DFT results

At the AM05 level, In3GaTe2Se2 (C2) shows a formation enthalpy of -0.37 eV per atom.
At the PET-OMat-S (machine-learned potential) level, a neutral arsenic vacancy (V_As) (site 3 of 3) in Al7P4As3 (R3m) (42-atom supercell, elemental reference states) shows an E_form of 3.50 eV.
Measurements on bulk In (phase not stated) find a band gap of 0 eV (a metal, no gap). According to SCAN, a (001)-oriented In surface (Im-3m) (11.5 Å thick film) has a calculated VBM–CBM gap of 0.00 eV.
At the PBEsol level, platinum-site zinc (Zn_Pt) in L12 PtAu3 (on 1 of 8 sublattice sites) (remark: doubtful) shows a substitution energy of -0.99 eV.